First-principles data

transition-state theory on HSE06-D3(BJ)//r²SCAN+rVV10 run on 2×1 reconstruction of the clean Ge(001) surface, reaction Si (adatom) + Ge (top layer) → Si (top layer) + Ge (adatom) (an adatom's exchange into the top layer), 2.56 nm² cell (remark: not checked against measurements) finished: log10(k/s⁻¹) at 300 °C = 7.6, log10(k/s⁻¹) at 400 °C = 8.4, log10(k/s⁻¹) at 500 °C = 9.0
transition-state theory on ωB97M-V//r²SCAN+rVV10 run on a-SiO2 surface, OH coverage 4.1 nm⁻², reaction O-H* + (O)2Zr(C5H5)(NMe2)* → (O)3Zr(C5H5)* + HNMe2 (later ligand exchange; following O-H* + ZrCp(NMe2)3 → O-Zr(C5H5)(NMe2)2* + HNMe2 and then O-H* + O-Zr(C5H5)(NMe2)2* → (O)2Zr(C5H5)(NMe2)* + HNMe2; the grafted Zr is bonded to two O of the surface), 1.45 nm² cell (remark: r2SCAN+rVV10 missed its lab check on barriers; may be largely strain; one patch of a glass that a learned potential made) finished: log10(k/s⁻¹) at 100 °C = 9.9, log10(k/s⁻¹) at 200 °C = 10.5, log10(k/s⁻¹) at 300 °C = 10.9, log10(k/s⁻¹) at 400 °C = 11.1
transition-state theory on RPBE//r²SCAN+rVV10 run on bare (100) facet of CoO, ligand transfer O* + SF4 → O-SF3* + F*, which hands F to a top Co atom (originally bonded to 5 O), 1.42 nm² cell (remark: not checked against measurements; a higher saddle may lie on the way; a surface atom is also pulled from its site) finished: log10(k/s⁻¹) from the adsorbed state at 150 °C = -0.3, log10(k/s⁻¹) from the adsorbed state at 250 °C = 2.3, log10(k/s⁻¹) from the adsorbed state at 350 °C = 4.0
transition-state theory on HSE06-D3(BJ)//r²SCAN+rVV10 run on (111) surface of silicon with one H atop every top-layer Si atom, etch step (*Si)GeHF2 → *SiF + GeHF(g) (GeHF leaving), 1.15 nm² cell (remark: r2SCAN+rVV10 missed its lab check on barriers) finished: log10(k/s⁻¹) for barrier crossing at 25 °C = -10.4, log10(k/s⁻¹) for barrier crossing at 250 °C = -0.3, log10(k/s⁻¹) for barrier crossing at 600 °C = 5.0
transition-state theory on rev-vdW-DF2//r²SCAN+rVV10 run on clean Si(001)-2×1, with one C atom in the nearest like top site that isn't bonded to the site, reaction SiH3CH3(g) → SiH2CH3* + H* (dissociative adsorption) at the two atoms of one dimer (bare Si and bare Si), 2.36 nm² cell (remark: r2SCAN+rVV10 missed its lab check on barriers) finished: log10(k/s⁻¹) from the adsorbed state at 800 °C = 10.8, log10(k/s⁻¹) from the adsorbed state at 1000 °C = 11.0
transition-state theory on rev-vdW-DF2//r²SCAN+rVV10 run on Ru(0001) clean surface, reaction H2O → OH* + H* (dissociative adsorption), 1.01 nm² cell (remark: r2SCAN+rVV10 missed its lab check on barriers) finished: log10(k/s⁻¹) from the adsorbed state at 300 °C = 7.2, log10(k/s⁻¹) from the adsorbed state at 400 °C = 8.0
transition-state theory on r²SCAN+rVV10 run on otherwise unpassivated GaAs(110) surface, reaction CH3* + H* → CH4(g) (recombinative desorption) at two bonded surface atoms (Ga-CH3 and As-H), 1.35 nm² cell (remark: this method missed its lab check on barriers; a higher saddle may lie on the way) finished: log10(k/s⁻¹) at 400 °C = 1.9, log10(k/s⁻¹) at 550 °C = 4.0, log10(k/s⁻¹) at 700 °C = 5.4
transition-state theory on RPBE//r²SCAN+rVV10 run on otherwise bare Ge(001)-(2×1), reaction H* + H* → H2(g) (recombinative desorption) at neighbouring atoms of two dimers in one row (Ge-H and Ge-H), 2.56 nm² cell (remark: r2SCAN+rVV10 missed its lab check on barriers) finished: log10(k/s⁻¹) at 300 °C = 2.6, log10(k/s⁻¹) at 400 °C = 4.2, log10(k/s⁻¹) at 500 °C = 5.4
transition-state theory on HSE06-D3(BJ)//r²SCAN+rVV10 run on clean InP (110), reaction Mg (adatom) + In (top layer) → Mg (top layer) + In (adatom) (an adatom's exchange into the top layer), 1.47 nm² cell (remark: not checked against measurements; its electronic state is in doubt) finished: log10(k/s⁻¹) at 400 °C = 6.8, log10(k/s⁻¹) at 550 °C = 7.9, log10(k/s⁻¹) at 700 °C = 8.7
transition-state theory on HSE06-D3(BJ)//r²SCAN+rVV10 with a CCSD(T) cluster correction run on β-Si3N4(0001) with 6.0 × 10¹⁴ NH2/cm² and 6.0 × 10¹⁴ NH/cm², etch step (*N)2(*NH)Si(CH3) + HF(g) + H2O(g) → (*N)2(*NH)SiF + CH4(g) + H2O(g) (HF replacing CH3, with H2O as the proton's relay), 1.50 nm² cell (remark: r2SCAN+rVV10 missed its lab check on barriers) finished: log10(k/s⁻¹) for barrier crossing from the adsorbed state at 25 °C = -26.5, log10(k/s⁻¹) for barrier crossing from the adsorbed state at 250 °C = -9.8, log10(k/s⁻¹) for barrier crossing from the adsorbed state at 600 °C = -0.9
transition-state theory on HSE06-D3(BJ)//r²SCAN+rVV10 run on OH-covered wurtzite ZnO(0001) with 5.6 bridging OH groups per nm², reaction O-H* + GaCl3 → O-GaCl2* + HCl (first ligand exchange), 1.08 nm² cell (remark: r2SCAN+rVV10 missed its lab check on barriers; the polar slab has an unscreened field; the products lie above the transition state; the saddle may be that of another motion) finished: decadic logarithm of the kinetic constant in 1/s for an intermediate crossing the barrier at 100 °C = -12.8, decadic logarithm of the kinetic constant in 1/s for an intermediate crossing the barrier at 200 °C = -7.1, decadic logarithm of the kinetic constant in 1/s for an intermediate crossing the barrier at 300 °C = -3.4, decadic logarithm of the kinetic constant in 1/s for an intermediate crossing the barrier at 400 °C = -0.7
transition-state theory on RPBE//r²SCAN+rVV10 run on hydrogen-passivated silicon (001) 2×1 surface with one buried As atom just under the reaction site, reaction H* + H* → H2(g) (recombinative desorption) at the two atoms of one dimer (Si-H and Si-H), 2.36 nm² cell (remark: r2SCAN+rVV10 missed its lab check on barriers) finished: log10(k/s⁻¹) at 400 °C = -1.2, log10(k/s⁻¹) at 600 °C = 2.3, log10(k/s⁻¹) at 800 °C = 4.5, log10(k/s⁻¹) at 1000 °C = 6.0
transition-state theory on rev-vdW-DF2//r²SCAN+rVV10 run on hydroxylated α-Al2O3(0001) with 15.3 bridging OH/nm², reaction O-H* + O-MoCl4* → (O)2MoCl3* + HCl (later ligand exchange; following O-H* + MoCl5 → O-MoCl4* + HCl; the grafted Mo is bonded to one O of the surface), 1.37 nm² cell (remark: r2SCAN+rVV10 missed its lab check on barriers) finished: log10(k/s⁻¹) at 100 °C = 1.2, log10(k/s⁻¹) at 200 °C = 3.5, log10(k/s⁻¹) at 300 °C = 4.9, log10(k/s⁻¹) at 400 °C = 5.9
transition-state theory on RPBE//r²SCAN+rVV10 run on uncovered Si0.75Ge0.25(001) growth surface with 2×1 surface symmetry, reaction AsH3(g) → AsH2* + H* (dissociative adsorption) at the two atoms of one dimer (bare Si and bare Si), 2.41 nm² cell (remark: r2SCAN+rVV10 missed its lab check on barriers; one random arrangement of the alloy) finished: log10(k/s⁻¹) from the adsorbed state at 800 °C = 10.2, log10(k/s⁻¹) from the adsorbed state at 1000 °C = 10.6